We ran r2SCAN+rVV10 on Mo(CO)6 adsorbed on a full inhibitor layer of benzotriazole (bound by benzotriazole → C6H5N3*; 2.0 per nm²) on bare tungsten(110) (1.48 nm² of surface per supercell) and found that its shortest distance from the molecule's O to the surface's W is 2.21 Å, its height of the precursor's Mo above the undisturbed layer's top heavy atom is 1.5 Å and its net Bader charge of the adsorbed molecule is -0.28 e. We ran LAK + Boltzmann transport with a constant mean free path on Pt$_3$Sc$_2$Si$_2$ [Pbam, No. 55] (r2SCAN-relaxed structure, c < a < b) (remark: the same calculation in r2SCAN missed its lab check; the mean Hall coefficient's sign depends on the scattering that is assumed; so anisotropic that a polycrystal's value can lie far from the mean) and found that its ordinary weak-field Hall coefficient at 295 K (negative if electron-like) (field along a) is 22.1 ×10⁻¹⁰ m³/C, its ordinary weak-field Hall coefficient at 295 K (negative if electron-like) (field along b) is -20.0 ×10⁻¹⁰ m³/C, its ordinary weak-field Hall coefficient at 295 K (negative if electron-like) (field along c) is -15.8 ×10⁻¹⁰ m³/C and its ordinary weak-field Hall coefficient at 295 K (negative if electron-like) (averaged over directions) is -4.58 ×10⁻¹⁰ m³/C. When the Mg interstitial defect in hydrogenated amorphous silicon nitride with excess Si (SiN:H, 13 at.% H) (charge state q = 0, lowest-energy site per supercell, averaged over supercells) is calculated with HSE06 on r2SCAN geometries (remark: not checked against measurements; the glass is a bond-switching model), the solution energy (against a free Mg atom) is -1.50 eV. When a C atom (bonded to O and 2 C) of intact adsorbed acetone on Ru(0001)-(2×2) with 0.25 ML of O in hcp sites (adsorbed at an areal density of 0.99/nm²) is calculated with r2SCAN ΔSCF on r2SCAN+rVV10 geometries, the core-level C 1s binding energy (from the Fermi level, calibrated to one measured line) is 285.89 eV. We ran r2SCAN-D4//ωB97X-D3(BJ) on the gas-phase dissociation SnCl(OEt) → SnCl + OEt (remark: not checked against measurements; a structure keeps a stray imaginary mode) and found that its bond dissociation energy at 0 K is 3.29 eV. We ran optB88-vdW on rev-vdW-DF2 geometries on an ordered monolayer of the carboxylic acid C7H6O2 (R-COOH → RCOO* + ½ H2, R = phenyl) on (111) face of bare copper (packing density 4.55 molecules/nm², 2 per supercell) (remark: not checked against measurements; noisy by about 0.05 eV) and found that its work function of the uncoated surface is 5.08 eV. When ion-pair production in the gas phase (e + NiOI → NiO⁺ + I⁻ + e) is calculated with B2GP-PLYP-D3(BJ)//ωB97X-D3(BJ) (remark: not checked against measurements), the thermochemical threshold energy at 0 K is 8.03 eV. We ran r2SCAN+rVV10 on Hf(NEtMe)4 adsorbed on bare β-Mo2N(001) (coverage 0.69 per nm², intact) (remark: the surface is metastable, as it has a lower form) and found that its net Bader charge on the adsorbate is -0.39 e and its work function change on adsorption is -1.11 eV. When the reaction O-[C3H9Si]* + MoCl5 → O-MoCl4* + [C3H9Si]Cl at a full inhibitor layer of (dimethylamino)trimethylsilane (bound by SiMe3(NMe2) + H* → SiC3H9* + C2H7N; 0.7 per nm²) on methylated a-SiO$_2$ slab modeling SiOCH, bearing 2.8 Si-CH$_3$ groups and 1.4 OH groups per nm² (1.45 nm² supercell, gas pressure 10 Pa) is calculated with transition-state theory on HSE06-D3(BJ)//r2SCAN+rVV10 (remark: not checked against measurements; one patch of a glass that a learned potential made; the slab may have a lower form; with estimated vibrations), the Arrhenius activation energy of the reaction from the adsorbed state (400 °C) is 2.02 eV, the log10 of the rate constant of the reaction from the adsorbed state in s⁻¹ (400 °C) is -3.3, the log10 of the reverse rate constant in s⁻¹ (400 °C) is -3.3 and the log10 of the reaction probability per collision (400 °C) is -15.3. When substitutional Mo on the Si site (MoSi) in 4H-CSi [P6$_3$mc, No. 186] (at the k site of Si, total magnetic moment 1 μ_B for q = +1 and 2 μ_B for q = 0) is calculated with r²SCAN (remark: such energies were too low in their lab check), the vertical emission energy if radiative (electron capture at charge +1) is 1.42 eV, the vertical photoionization energy (electron release from charge 0) is 2.04 eV, the vertical emission energy if radiative (hole capture at charge 0) is 0.57 eV and the vertical photoionization energy (hole release from charge +1) is 1.18 eV. When RP-phase Sr$_2$TiO$_4$ (epitaxial (001) film fully strained on SrRuO$_3$, I4/mmm phase) is calculated with PBEsol (remark: not checked against measurements), the computed band gap is 1.95 eV. When substitutional F on the Se site (FSe) in 2H-MoSe$_2$ is calculated with HSE06 (remark: this method missed its lab check), the highest stable charge is 1 e and the lowest stable charge is 0.00 e. We ran r2SCAN with HSE06 band edges on substitutional S on the Si site (SSi) in beta-MoSi$_2$ [P6$_2$22, No. 180] (remark: a charge may not be stable; a further charge may be stable; this method missed its lab check) and found that its highest stable charge is 2 e and its lowest stable charge is -2 e. When a Zn atom (bonded to 4 O; to 5 O without the defect; 3.71 Å from the defect) at an O vacancy (charge +2; the missing O was bonded to 1 In and 3 Zn; nearest metals Zn at 2.1 Å, In at 2.2 Å, Zn at 2.3 Å, Zn at 2.4 Å and In at 3.4 Å) in amorphous In-Zn oxide (In:Zn = 1:3) is calculated with LAK on r2SCAN geometries (remark: such values missed their lab check; a learned potential made the glass; includes a lasting rearrangement of the glass), the quadrupole coupling C_Q of ⁶⁷Zn is 21.0 MHz. When Ti(NH2)CpCl2 adsorbed on N/Ti-terminated TiN(100) is calculated with rev-vdW-DF2, the net Bader charge on the adsorbate is -0.69 e, the work function change on adsorption (one adsorbate per 1.07 nm²) is 0.39 eV and the highest harmonic wavenumber of the adsorbate is 3473 cm-1. We ran rev-vdW-DF2 on r2SCAN+rVV10 geometries on single Co atom on suspended pristine graphene, 6% biaxial tension applied (remark: the same calculation in r2SCAN+rVV10 missed its lab check) and found that its binding energy (at its deepest site, against the free atom, positive if bound) is 1.77 eV and its energy relative to the free atom (at the transition state for passing through) is 0.78 eV. We ran r2SCAN+rVV10 on an O atom (bonded to C; one of 4 alike) of intact adsorbed Cr(CO)6 on clean (110) surface of NiAl (adsorbed at an areal density of 1.08/nm²) (remark: at best metastable, as a reacted form is lower) and found that its bond length O-C is 1.14 Å and its height above the adsorbate-free surface's top heavy atom is 4.7 Å. We ran LAK on InPdY [P$\bar{6}$2m, No. 189] (cell and coordinates from the r²SCAN meta-GGA) and found that its ballistic conductance per area (across the (0001) plane) is 0.585 ×10¹⁵ S/m², its ballistic conductance per area (across the (10-10) plane) is 0.308 ×10¹⁵ S/m², its ballistic conductance per area (across the (11-20) plane) is 0.313 ×10¹⁵ S/m² and its ballistic conductance per area (across the (10-11) plane) is 0.565 ×10¹⁵ S/m². When wurtzite GaN doped with 4.17% Yb on the cation sites (fully relaxed, single Ga$_{46}$Yb$_2$N$_{48}$ SQS) is calculated with PBEsol (remark: not checked against measurements), the electromechanical coupling kt² is 2.0 %. We ran DD-r2SCAN on W on In's site next to a vacancy of In in bixbyite In2O3 [Ia-3] (in its lowest form at each charge) (remark: not checked against measurements) and found that its lowest principal value of the elastic dipole (positive if it expands the crystal) (charge 0) is -3.2 eV, its middle principal value of the elastic dipole (positive if it expands the crystal) (charge 0) is 0.5 eV and its highest principal value of the elastic dipole (positive if it expands the crystal) (charge 0) is 2.7 eV. We ran optB86b-vdW on a parallel bilayer of ZrS2 on H-MoTe2 sliding from AbA BcA to AbA CaB stacking (stacking sequence read from the bottom up, capital letters denote anions, lattice-matched by strain) (remark: not checked against measurements; rough, as the gap is nearly or fully closed) and found that its change in the electrostatic potential step (vacuum above minus below) is 23.1 mV and its switchable 2D polarization (half the magnitude of the change in the vertical dipole per area) is 0.102 pC/m. When a Ga atom (neighbours O at 1.85, 1.86 and 1.87 Å; H at 1.57 Å; nearest metal Ga at 3.03 Å; 1.57 Å from the defect) at interstitial H (charge -1; as H on metal; nearest metals Ga at 1.6 Å, Ga at 2.4 Å, Zn at 2.4 Å, Ga at 2.8 Å and Zn at 2.9 Å) in amorphous InGaZnO_x (In/Ga/Zn molar ratio 1/3/2) is calculated with r2SCAN ΔSCF (remark: not checked against measurements; a learned potential made the glass; usually not the lowest form at this charge; includes a lasting rearrangement of the glass; without the cell's charged background, about 0.2 eV higher per unit of positive charge), the core-level Ga 2p binding-energy shift (relative to its element's mean in the defect-free film) is 0.09 eV. When Sc-substituted wurtzite GaN (33.3% of all cation sites) with neighboring c-plane cation layers filled one by one (unstrained single-domain Ga$_{32}$Sc$_{16}$N$_{48}$ supercell) is calculated with PBEsol (remark: not checked against measurements), the elastic constant C11 is 280 GPa, the elastic constant C12 is 119 GPa, the elastic constant C13 is 111 GPa, the elastic constant C33 is 274 GPa and the elastic constant C44 is 55 GPa. We ran HSE06 on r2SCAN geometries on an O atom (bonded to 2 Ga and 2 Zn at 1.96 to 2.07 Å) in low-density non-crystalline InGaZnO$_4$ (mass density 5.24 g/cm³) (melt-quench model no. 6, without defects) (remark: such values missed their lab check; a learned potential made the glass) and found that its quadrupole coupling C_Q of ¹⁷O is 1.82 MHz. When the reaction [C4H9S]* + MoCl5 → Cl* + [C4H9S]MoCl4 at a full inhibitor layer of butanethiol (bound by BuSH + OH* → C4H9S* + H2O; 3.3 per nm²) on non-crystalline HfO$_2$ with 6.7 surface OH groups per square nanometer (1.19 nm² supercell, gas pressure 10 Pa) is calculated with transition-state theory on optB88-vdW//r2SCAN+rVV10 (remark: not checked against measurements; an unconfirmed saddle; one patch of a glass that a learned potential made; with estimated vibrations), the Arrhenius activation energy of the reaction from the adsorbed state (400 °C) is 0.49 eV, the log10 of the rate constant of the reaction from the adsorbed state in s⁻¹ (400 °C) is 9.6 and the log10 of the reaction probability per collision (400 °C) is 0.0. When the gas-phase reaction PH2(tBu) + NH3 → PH(tBu)(NH2) + H2 is calculated with CCSD(T)//PBE0-D3(BJ) (remark: not checked against measurements), the reaction enthalpy at 298 K is 21.7 kJ/mol. When an O atom (bonded to H and C, and to Rh of the surface) of intact adsorbed MeOH on clean (111) surface of rhodium (adsorbed at an areal density of 1.01/nm²) is calculated with r2SCAN ΔSCF on r2SCAN+rVV10 geometries, the core-level O 1s binding energy (from the Fermi level, calibrated to one measured line) is 533.00 eV. We ran HSE06 (partly with r2SCAN force constants) + T-matrix and Boltzmann transport on substitutional Ca on the Ge site (CaGe) in zinc-blende Ge$_{0.5}$Si$_{0.5}$ [F$\bar{4}$3m, No. 216] (ordered supercell, defect charge -2, Ca displaced from the lattice site after relaxation, defect density 1e20 cm^-3, excluding scattering by free carriers) (remark: the same calculation in r2SCAN missed its lab check on dopants that give free carriers; from a small supercell, whose images affect the defect strongly; the real, disordered material conducts heat much less well) and found that its lattice thermal conductivity at 300 K (with only the defect's mass change) is 106 W/(m K) and its lattice thermal conductivity at 300 K (with only the defect's force-constant change) is 31.2 W/(m K). We ran r²SCAN on carbon at a Σ5 coincidence-site-lattice symmetric tilt boundary in fcc Ir, (210) plane and [001] tilt axis (interstitial solute, areal density 1.21 nm⁻²) and found that its shortest C-Ir distance is 2.04 Å, its Bader charge of the C solute is -0.63 e and its expansion normal to the boundary, relative to the clean one is 0.06 Å. We ran harmonic transition-state theory on RPBE//rev-vdW-DF2 on the reaction Si2Cl6* → SiCl2SiCl3* + Cl* on Si-terminated IrSi(011) (axes b < a < c) (remark: the reactant is unbound in this method, so this means little) and found that its log10 of the forward rate constant in s⁻¹ (200 °C) is 0.7, its log10 of the forward rate constant in s⁻¹ (300 °C) is 2.7 and its log10 of the forward rate constant in s⁻¹ (400 °C) is 4.1. We ran PBEsol ΔSCF on r2SCAN+rVV10 geometries on a surface O atom (bonded to 2 H and Zn; donating an H bond to Br, donating an H bond to O; 0.6 Å above the adsorbate-free surface's top heavy atom) beside reacted HBr (split into Br (on Zn) and H (on O)) on hydroxylated wurtzite ZnO(0001) surface with 5.6 OH per nm² in bridge sites (adsorbed at an areal density of 0.92/nm²) (remark: its lab check passed, but had no case like this; the slab has an unscreened polarization field; the slab's own field lowers the top's lines by roughly 0.2 eV against the substrate's; other products may be lower) and found that its core-level O 1s binding energy (from the vacuum level of the adsorbate-free surface, calibrated to one measured line) is 536.20 eV and its core-level O 1s binding-energy shift (relative to the substrate's own line) is 2.67 eV. We ran r2SCAN on r2SCAN+rVV10 geometries on a Si atom (in C3H9Si; bonded to 3 C, and to 3 Mo of the surface) of reacted SiMe3Cl (split into C3H9Si (on Mo) and Cl (on Mo)) on clean (110) surface of molybdenum (adsorbed at an areal density of 0.89/nm²) (remark: other products may be lower) and found that its Bader charge of Si (ground state) is 1.74 e, its Bader charge of Si (with the core hole, counting its charge) is 0.90 e and its adsorbate's gain of Bader electrons with the core hole (which overstates the charge transfer) is 0.88.